Calculated properties

formula; symmetry; case; functional; remark; result
YNiGe2; Cmcm; (131) surface, no spin; DFT (r2SCAN); -; work function 4.1 eV
NiMn3Zr2(10-11) surface; R-3m, no. 166; -; the study of adsorption in BEEF-vdW (on RPBE's structures); -; "spread of the adsorption energy of H over BEEF-vdW's ensemble 0.08 eV; spread of the adsorption energy of N over BEEF-vdW's ensemble 0.29 eV; spread of the adsorption energy of H less that of N over BEEF-vdW's ensemble 0.25 eV"
AlGd3O(111) surface; Pm-3m, no. 221; slab: large; the study of adsorption in HSE06+D4 (starting from r²SCAN's structures); -; adsorption energy of CO by HSE06+D4 -2.83 eV
Rh12BaSi6; R-3m, no. 166; -; DFT (r2SCAN); -; "density 8.74 g/cm³; energy above competing phases -25 meV/atom; cohesive energy 5.77 eV/atom; states at Fermi level 0.51 per eV per atom"
Bi5Se8(111) surface; F-43m, no. 216; -; r²SCAN+rVV10; -; surface energy 0.3 J/m2
SrBi2Te4; R-3m; -; hybrid DFT (HSE06); -; theoretical band gap 1.1 eV
Cu7KP8N16; I-4, no. 82; ISPIN = 1; B3LYP; -; volume 10 Å³/atom
In5CoY(112) surface; P4/mmm, no. 123; -; DFT (r2SCAN); on (112), with the saddle 0.06 eV below the gas; barrier to splitting gaseous H2O in r2SCAN 0.00 eV